Simulation summary

GGA-PBEsol gives MnCoNi2B4 in Pm, no. 6 a Mn-site bond length averaged over the 7 nearest neighbours of 2.113 Å.